We ran PET-OMat-S (machine-learned potential) on Al3 In1 (I4/mmm) ((001) in-plane biaxial strain of +2%) (remark: without LO-TO splitting) and found that its highest zone-center phonon is 236 cm-1.

When K4AgAuBi2 (C2/m) (+1% biaxial strain in the (100) plane, other dimensions held) is calculated with PBEsol, the hole mass (harmonic mean over directions) is 1.115 m_e, the energy relative to the unstrained cell is 0.669 meV/atom and the mean in-plane stress, positive in tension is 0.340 GPa.